Simulation summary

* OH-terminated m-HfO2(-111) (terminal OH: 2.3 nm⁻², bridging OH: 2.3 nm⁻²), V atom (in Cl2OV; bonded to O and 2 Cl, and to 2 O of the surface) of the adsorbed product of the step O-H* + VOCl3 → O-VOCl2* + HCl, 0.76 nm⁻² coverage: HSE06 ΔSCF on r²SCAN+rVV10 geometries (remark: its lab check passed, but had no case like this; its calibration, in a metal, may not carry over; the product may have lower forms; less sure, as electrons probably drifted into a level that the hole pulls down; less sure for a transition metal in a compound) V 2p3/2 binding energy (referenced to the vacuum level of the adsorbate-free surface, calibrated to one measured line) 522.54 eV
* (0001)-oriented α-Al2O3 with its surface hydroxylated to 15.3 bridging OH per nm², V atom (in C6H14O3V; bonded to 3 O, and to O of the surface) of the adsorbed product of the step O-H* + VO(OiPr)3 → O-VO(OiPr)2* + iPrOH, 0.73 nm⁻² coverage: r²SCAN ΔSCF on r²SCAN+rVV10 geometries (remark: its lab check passed, but had no case like this; its calibration, in a metal, may not carry over; the product may have lower forms; less sure, as electrons probably drifted into a level that the hole pulls down; less sure for a transition metal in a compound) V 2p3/2 binding energy (referenced to the vacuum level of the adsorbate-free surface, calibrated to one measured line) 521.23 eV